DFT results

According to r2SCAN, the (112̄1) surface of RhYSb [P6̄2m] has a surface energy of 0.97 J/m2.